First-principles data

Within LDA, NiFeB2 (space group P2/c, #13) (remark: doubtful: it includes the strain energy of another functional's geometry) is found to have a formation energy of -0.45 eV/atom. Within PET-OMat-S (machine-learned potential), ordered Ta0.5Nb0.5N (space group Pmm2, #25) (biaxial ε∥ = +1%, (010) plane) is found to have a volume of 11.2 Å³/atom.